Computed values

1. IrVNb<sub>2</sub> (Ama2): DFT (r2SCAN) incompressibility 237 GPa
2. BiSr<sub>4</sub>P<sub>2</sub> (I-42d): r2SCAN+rVV10 V/N 30.9 A^3/atom
3. Sn<sub>3</sub>As (Pmm2), Mössbauer signal from 119Sn nuclei: r2SCAN+rVV10 mean isomer shift δ with respect to CaSnO<sub>3</sub> or SnO<sub>2</sub> 2.42 mm/s
4. Ag<sub>3</sub>Cl<sub>8</sub> (C2/m): r2SCAN+rVV10 DOS(E<sub>F</sub>) 0.11 per eV per atom
5. Na3Sc3PuS8 (R-3m): hybrid DFT (HSE06) calculated bandgap energy 1.97 eV
6. CrCo3Ni2 (C2/m): DFT (r2SCAN) ω<sub>p</sub> 4.33 eV, r.m.s. Fermi speed 3.31 ×10⁵ m/s, product of resistivity and mean free path 10.0 ×10⁻¹⁶ Ω m², minimum plasma frequency 3.55 eV, maximum plasma energy ħω_p 4.83 eV, ρλ product along the best axis 8.15 ×10⁻¹⁶ Ω m²
7. CoNi2Zn8 (Immm): DFT (r2SCAN) net spin moment 0.00 μB per atom
8. BiZr<sub>3</sub>N (Cmcm): DFT (r2SCAN) stiffness matrix element C<sub>11</sub> 191 GPa, stiffness matrix element C<sub>12</sub> 97.4 GPa, stiffness matrix element C<sub>13</sub> 117 GPa, stiffness matrix element C<sub>22</sub> 135 GPa, stiffness matrix element C<sub>23</sub> 124 GPa, stiffness matrix element C<sub>33</sub> 240 GPa
9. AlAuLa<sub>4</sub> (P2<sub>1</sub>/m): DFT (r2SCAN) ⟨q<sub>Bader</sub>⟩(La) 0.88 e, ⟨q<sub>Bader</sub>⟩(Au) -1.91 e, ⟨q<sub>Bader</sub>⟩(Al) -1.62 e
10. La<sub>2</sub>O<sub>2</sub>CN<sub>2</sub> (P-3m1): hybrid DFT (HSE06) calculated direct gap E<sub>g</sub>^dir 5.08 eV, calculated E<sub>g</sub> (with SOC) 5.07 eV
11. Ta<sub>6</sub>Mg<sub>3</sub>O<sub>11</sub> (P-3m1): hybrid DFT (HSE06) calculated bandgap energy 1.35 eV
12. C12H44Cl6N6O4 (P-1): r2SCAN+rVV10 conduction-band effective mass 1.50 m0
13. AgPd<sub>6</sub>Ca<sub>5</sub> (Immm): DFT (r2SCAN) reflectance at a wavelength of 450 nm 38 %, reflectance at a wavelength of 550 nm 60 %, reflectance at a wavelength of 633 nm 63 %, reflectance at a wavelength of 650 nm 64 %
14. ZrH<sub>2</sub>Cl<sub>3</sub> (P6<sub>3</sub>/mmc): r2SCAN+rVV10 ⟨q<sub>Bader</sub>⟩(Zr) 1.99 e, ⟨q<sub>Bader</sub>⟩(H) 0.00 e, ⟨q<sub>Bader</sub>⟩(Cl) -0.66 e
15. Sn<sub>2</sub>Mn<sub>3</sub>Co<sub>3</sub>O<sub>16</sub> (Cm): r2SCAN+U ∂E<sub>g</sub>/∂p -1.7 meV/GPa, calculated V(dE_g/dV) 0.25 eV, calculated direct-gap volume deformation potential a<sub>V</sub> 0.35 eV, relative change in magnetic moment per unit volumetric strain, (dM/M)/(dV/V) 0.57, inverse volume compressibility 146 GPa
16. Pa<sub>2</sub>ScRb<sub>3</sub>Te<sub>6</sub> (C2/m): r2SCAN+rVV10 DOS-weighted average of E − E<sub>F</sub> over occupied Pa 5f states -0.76 eV, Te 5s orbital occupancy per atom 1.7, DOS-weighted average of E − E<sub>F</sub> over occupied Te 5s states -11.53 eV, Te 5p orbital occupancy per atom 4.6, DOS-weighted average of E − E<sub>F</sub> over occupied Te 5p states -3.21 eV